Computed values

- rhombohedral ZnGa4Sb4Te in No. 160: r2SCAN+rVV10 E_form -0.26 eV atom⁻¹
- tetragonal ZnAl2Se4 in No. 82: DFT (r2SCAN) E_form -0.99 eV atom⁻¹